interfacial As dangling bond backed by three Ga, with Cl added, in HfO2/GaAs(110), 1.1 Å into the GaAs from interface 2, the lower (110) face of GaAs against HfO2 by r²SCAN (remark: one site in one model; shallow levels aren't counted; a lower structure may be missing; the passivant doesn't stay bonded at the defect; the defect moves or rebonds away from this site; its depth differs with its charge) -> stable charge state at the VBM of GaAs -1 e, q (E_F at GaAs CBM) -2 e
single As vacancy near where Al2O3 meets the Ga-terminated (001) face of GaAs, 1.7 Å into the GaAs from interface 1, the upper cation-terminated (001) face of GaAs against Al2O3 by HISS (remark: one site in one model; shallow levels aren't counted; the defect moves or rebonds away from this site; includes a wider rearrangement of the stack; a lower state of another sort isn't counted) -> stable charge state at the VBM of GaAs 1 e, q (E_F at GaAs CBM) -3 e